[r²SCAN] W-Pt-Cu compound WPtCu (P4/nmm, no. 129): elastic constant (C11) = 458 GPa, elastic constant (C12) = 134 GPa, elastic constant (C13) = 178 GPa, elastic constant (C33) = 304 GPa, elastic constant (C44) = 107 GPa, elastic constant (C66) = 55.6 GPa